Computed values

With HSE06 ΔSCF on r2SCAN+rVV10 geometries, we obtain for a surface Ga atom (bonded to 3 O, and to N of the adsorbate; 1.8 Å below the adsorbate-free surface's top heavy atom) beside intact adsorbed SiMe3(NHSiMe3) on clean amorphous InGaZnO<sub>4</sub> surface (coverage 0.86 per nm²) (remark: its lab check passed, but had no case like this; one small patch, and a learned potential made the glass; its calibration, in a metal, may not carry over; a bond of the surface opens) a Ga 2p3/2 binding energy (referenced to the vacuum level of the adsorbate-free surface, calibrated to one measured line) of 1123.20 eV. With PBEsol ΔSCF on r2SCAN+rVV10 geometries, we obtain for a surface Ga atom (bonded to 3 N and Cl; 2.1 Å below the surface's top heavy atom; one of 12 alike) of partially Cl-terminated GaN(0001) (three Cl to every four top Ga atoms) (remark: its lab check passed, but had no case like this; the slab has an unscreened polarization field; its calibration, in a metal, may not carry over) a binding energy E<sub>b</sub> of the gallium 2p3/2 level with respect to the vacuum level on a scale anchored to one measured peak of 1123.61 eV.